cubic BaNbO₃ / HSE06 (remark: doubtful) / density of states within about 0.4 eV of the Fermi energy: 0.249 states/eV per atom